matlockite-type SrFCl [P4/nmm], +2.4% biaxial strain in the (001) plane, other dimensions held; GGA-PBE (remark: doubtful); hole mass (harmonic mean over directions): 1.690 m_e
Ga2AlAs3 [Imm2], +1% biaxial strain in the (001) plane; GLLB-SC; hole mass (harmonic mean over directions): 0.166 m_e